Q: What does DFT-PBEsol give for ScCsSe2O8 (P-3m1, No. 164)?
A: The E_form is -1.59 eV/atom.

Q: What does vdW-DF3-opt2 give for Sr6Ca6SnSi5 (P-6) (-1.5% biaxial strain in the (0001) plane)?
A: The average volume per atom is 29.6 Å3/atom.

Task: estimate the vdW-DF-cx result for TiNbC (P-3m1, No. 164) (P-3m1-ordered, unlike-pair fraction 25%) (remark: doubtful: it includes the strain energy of another functional's geometry).
Answer: E_rel (reference: P-3m1 ordering, 12% unlike pairs) 20.31 meV per atom

Task: estimate the PET-OMat-S (machine-learned potential) result for Hf2Ni4ZnGa (P-3m1, No. 164).
Answer: average volume per atom 14.4 Å3/atom